Calculated properties

TlBiS2 [R-3m], Pb on Bi's site by hybrid DFT (HSE06) -> (0/−1) defect level above the top of the valence band 0.00 eV, (0/−1) defect level below the bottom of the conduction band 0.83 eV
tetragonal Pd2CaGe2 [I4/mmm, tetragonal], (103) surface, Pd-terminated, with Ge beneath by DFT (r2SCAN) -> work function Φ 3.99 eV
zincblende AlAs [F-43m, cubic], Si atom occupying an Al lattice site paired with an Al monovacancy (Si_{Al}–V_{Al}) by DFT (r2SCAN) (remark: Si_Al–v_Al can rearrange into a lower defect) -> (+1/0) defect level above the top of the valence band 0.13 eV, (0/−1) defect level above the top of the valence band 0.61 eV, (−1/−2) defect level above the top of the valence band 0.93 eV
tetragonal Mn2Ba2OSe2F2 [I4/mmm, tetragonal], (103) surface, terminated by half a layer of MnO, with Se beneath by DFT (r2SCAN) -> magnetization integrated within the sphere around each topmost Mn atom 3.98 Bohr magnetons
cubic ordered Sr0.25Ca0.75O [Pm-3m, cubic], Li atom occupying a Ca lattice site (Li_{Ca}) by r2SCAN with HSE06 band edges (remark: further charges may be stable) -> (0/−1) defect level above the top of the valence band 0.78 eV, (0/−1) defect level below the bottom of the conduction band 4.25 eV
bulk 2H-MoS2, Mg interstitial migration, +2 charge state by hybrid DFT (HSE06) -> Em in the (0 0 1) plane 1.00 eV
tetragonal Nb5BaO8 [P4/m, tetragonal], (110) surface, terminated by O (out of NbO2), with NbO (out of NbO2), NbO2 and BaNb beneath by DFT (r2SCAN) -> work function Φ 4.19 eV
zincblende BeSe by r2SCAN with HSE06 band edges -> p-type limit of EF − EV -0.70 eV, n-type Fermi-level limit below the conduction band edge 0.38 eV